First-principles data

When intermetallic SrIrZnSn (space group R3m) is calculated with DFT (r2SCAN), the a-axis length is 4.440 Å and the lattice parameter c is 16.97 Å.

When intermetallic Y₆Cu₂Zn₃Ag (space group I4mm) is calculated with DFT (r2SCAN), the electronic DOS in a window of about ±0.4 eV centered on the Fermi energy is 0.719 states/eV per atom, the Hill-averaged shear modulus GH is 34.02 GPa, the Young's modulus (Voigt–Reuss–Hill average) is 87.67 GPa, the Poisson's ratio (Hill) is 0.289, the polycrystalline longitudinal elastic wave velocity vl is 4.365 km s⁻¹ and the polycrystalline shear wave velocity is 2.380 km s⁻¹.

We ran DFT (r2SCAN) on the (101) facet of Li6 S2 Se1 (space group I4/mmm) (11.9 Å film) and found that its valence band maximum below the vacuum level is 5.30 eV.

When an Y dopant on a W site (YW) in D019 WCo₃ (space group P6₃/mmc) (1 in 6) is calculated with HSE12s (remark: doubtful: the cell isn't fully relaxed), the electronic DOS in a window of about ±0.4 eV centered on the Fermi energy is 0.368 states/eV per atom, the spin polarization ratio near the Fermi energy is 16.57 %, the total spin moment ms of the cell is 38.93 μ_B and the largest local magnetic moment (spin contribution) is 2.552 μ_B.

We ran r2SCAN+D3(BJ) on a Sn dopant on a Bi site (SnBi) in calcium scandium bismuth oxide (Ca₂ScBiO₆) (space group P2₁/c) (1 in 4) and found that its energy of substitution is -0.72 eV.

When intermetallic V₂Cu₅Ni (space group P-4m2) is calculated with DFT (PBEsol), the E_f is 0.10 eV atom⁻¹.

We ran DFT (r2SCAN) on Ti substituting for Hf (site 3 of 5) in Hf5ZrC3N3 (space group P3m1) (1 in 15) and found that its a-axis length is 3.244 Å, its lattice parameter c is 15.87 Å, its average of the 6 shortest interatomic distances from the doping site is 2.284 Å and its relative change in volume per atom is -0.915 %.

When an Ir dopant on a Ru site (IrRu) (next to 4 Al, 6 Ru and 4 Ta) in intermetallic TaRu₅Al₄ (space group P4/mmm) (1 in 20) is calculated with DFT (PBEsol), the energy of substitution is -0.35 eV.

We ran DFT (r2SCAN) on a neutral vacancy on the Ni sublattice (VNi) (next to 6 Al and 6 Ni) in intermetallic Ni₂CuAl₄ (space group R3m) (28-atom cell) and found that its electronic DOS in a window of about ±0.4 eV centered on the Fermi energy is 0.459 states/eV per atom.

When a H dopant on an O site (H(O)) (1-fold site) in orthorhombic V₂O₅ (space group Pmmn) (5% H) is calculated with DFT (r2SCAN), the a-axis length is 3.558 Å.

When the (100) facet of lanthanum gallium selenide (La₅GaSe₄) (space group I4/m) (9.6 Å film) is calculated with r2SCAN+D4, the electronic DOS in a window of about ±0.2 eV centered on the Fermi energy is 0.531 states/eV per atom.

We ran r2SCAN+D3(BJ) on an isolated sheet of tungsten molybdenum sulfide (W₃Mo₂S₁₀) (space group Cm) (1 layer) and found that its calculated bandgap is 1.85 eV.

When intermetallic Ba₅AgZn₄ (space group P4/mmm) is calculated with DFT (PBEsol), the electronic DOS in a window of about ±0.2 eV centered on the Fermi energy is 0.843 states/eV per atom.

We ran hybrid DFT (HSE06) on the (100) facet of Ag2 Ge1 S2 Se1 (space group Cmc2₁) (11.8 Å film) and found that its conduction band minimum below the vacuum level is 4.08 eV.

When the (110) facet of intermetallic V₃WCr (space group C2/m) (8.7 Å film) is calculated with DFT (r2SCAN), the calculated bandgap is 0.00 eV.

We ran hybrid DFT (HSE06) on a neutral vacancy on the Rb sublattice (VRb) in rubidium selenide (Rb₂Se₅) (space group C2/m) (28-atom cell) and found that its calculated maximum bandgap in the neighbourhood of the Fermi energy is 1.639 eV and its calculated energy separation between the highest filled and lowest empty states is 0.000 eV.

When a Sr dopant on a Ba site (SrBa) (site 2 of 2) in barium iron tin oxide (Ba₃FeSn₂O₉) (space group P-3m1) (1 in 9) is calculated with HISS, the total spin moment ms of the cell is 12 μ_B and the largest local magnetic moment (spin contribution) is 3.887 μ_B.

We ran hybrid DFT (HSE06) on the (111) facet of AuCu3-type YbIn₃ (5.3 Å film) and found that its calculated bandgap is 0.00 eV.

We ran DFT (r2SCAN) on intermetallic Ca₅Ag (space group P4/mmm) and found that its volume is 36.7 Å³ per atom.

When an isolated sheet of lithium hafnium bromide (Li₂HfBr₆) (space group P-31m) (1 layer) is calculated with r2SCAN+D3(BJ), the E_f is -1.84 eV atom⁻¹.

We ran r2SCAN+rVV10 on Ge1 Ni4 S8 Sn1 (space group F-43m) and found that its electronic DOS in a window of about ±0.4 eV centered on the Fermi energy is 0.711 states/eV per atom and its mixing energy relative to Ni₂GeS₄ and Ni₂SnS₄ in the Fd-3m structure is 6.597 meV/atom.

When intermetallic IrCoGa₂ (space group Fm-3m) is calculated with DFT (PBEsol), the electronic DOS in a window of about ±0.4 eV centered on the Fermi energy is 0.516 states/eV per atom, the spin polarization ratio near the Fermi energy is 10.40 % and the largest local magnetic moment (spin contribution) is 0.220 μ_B.

When As1 Ir2 S2 Sb1 (space group P2₁) is calculated with hybrid DFT (HSE06), the E_f is -0.71 eV atom⁻¹.

When an Au dopant on a Cd site (AuCd) in CdSiP₂ chalcopyrite (1 in 10) is calculated with AM05 (remark: doubtful: it includes the strain energy of another functional's geometry), the energy of substitution is 0.96 eV.

When mercury strontium zinc oxide (Hg₄Sr₃ZnO₈) (space group R-3m) is calculated with hybrid DFT (HSE06) (remark: doubtful), the conduction-band effective mass is 0.62 m_e.

When a neutral vacancy on the I sublattice (VI) (5-fold site) in vacancy-ordered double perovskite Rb₂TeI₆ (space group P4/mnc) (36-atom cell, from the pure elements) is calculated with r2SCAN+D4 (remark: doubtful: it includes the strain energy of another functional's geometry), the E_form is 1.48 eV.

We ran hybrid DFT (HSE06) on the (010) facet of manganese hafnium tungsten oxide (Mn₂HfWO₈) (space group Cmmm) (3.5 Å film) (remark: not the ground state) and found that its valence band maximum below the vacuum level is 8.11 eV.

We ran DFT (LDA) on lithium zirconium titanium oxide (Li₄ZrTiO₆) (space group C2) (remark: doubtful) and found that its reciprocal of the direction-averaged inverse hole effective mass is 1.362 m_e.

When the (110) facet of intermetallic YScCu (space group I4mm) (7.0 Å film) is calculated with DFT (PBEsol), the surface energy γ is 1.14 J/m2.

When a Ra dopant on a Rb site (RaRb) in H1 Rb1 S1 (space group R3m) (1 in 12) is calculated with PET-MAD-S 1.6+D3(BJ) (machine-learned potential), the energy of substitution is -1.32 eV.

We ran DFT (PBEsol) on intermetallic Sc₄RhAg₃ (space group P4/mmm) and found that its electronic DOS in a window of about ±0.4 eV centered on the Fermi energy is 0.874 states/eV per atom.

When the (100) facet of K1 Rb1 S4 Sb2 (space group C2) (7.6 Å film) is calculated with DFT (r2SCAN), the surface energy γ is 0.20 J/m2.